{"formula": "Ir2 V1 Zn2", "sg": "Cmmm", "xc": "r²SCAN", "Fermi-level DOS including spin-orbit effects [per eV per atom]": 0.52, "SOC-corrected cohesive energy [eV per atom]": 4.43}
{"formula": "Co1 Cr1 Te2", "sg": "P21/c", "xc": "r2SCAN+rVV10", "Fermi-level DOS including spin-orbit effects [per eV per atom]": 0.15}
{"formula": "HfTi2Al5", "sg": "I4/mmm", "xc": "r²SCAN", "Fermi-level DOS including spin-orbit effects [per eV per atom]": 0.53, "SOC-corrected cohesive energy [eV per atom]": 4.62}
{"formula": "ReCl6", "sg": "R-3", "xc": "r2SCAN+rVV10", "Fermi-level DOS including spin-orbit effects [per eV per atom]": 0.48}
{"formula": "Au6ZnGa2", "sg": "C2/m", "xc": "r²SCAN", "Fermi-level DOS including spin-orbit effects [per eV per atom]": 0.28}
{"formula": "Au8 Mn1 Zn5", "sg": "I-4", "xc": "r²SCAN", "Fermi-level DOS including spin-orbit effects [per eV per atom]": 0.29}
{"formula": "Au2 Ba4 In1", "sg": "Cmmm", "xc": "r²SCAN", "Fermi-level DOS including spin-orbit effects [per eV per atom]": 0.88}
{"formula": "TaMn4Zn", "sg": "F-43m", "xc": "r²SCAN", "Fermi-level DOS including spin-orbit effects [per eV per atom]": 0.53, "SOC-corrected cohesive energy [eV per atom]": 3.59}
{"formula": "Pt3CuZn", "sg": "C2/c", "xc": "r²SCAN", "Fermi-level DOS including spin-orbit effects [per eV per atom]": 0.47, "SOC-corrected cohesive energy [eV per atom]": 4.45}
{"formula": "Y4Pt3Au", "sg": "Pmm2", "xc": "r²SCAN", "Fermi-level DOS including spin-orbit effects [per eV per atom]": 0.64}
{"formula": "Mn2 Pd3 Pt3", "sg": "Pmmm", "xc": "r²SCAN", "Fermi-level DOS including spin-orbit effects [per eV per atom]": 0.86}
{"formula": "Au2 Hf1 Rh1", "sg": "Pmmn", "xc": "r²SCAN", "Fermi-level DOS including spin-orbit effects [per eV per atom]": 0.49}